Calculated properties

With r2SCAN+U+rVV10, without spin-orbit coupling, at 300 K, we obtain for MgTiF6 (space group R-3) a hole density-of-states effective mass of 25.51 m_0.